[PBEsol on rescaled r2SCAN geometries] OsAl (Pm-3m) (remark: not checked against measurements): bulk ballistic conductance per area at 300 K (along [1-10]) = 1.37 ×10¹⁵ S/m²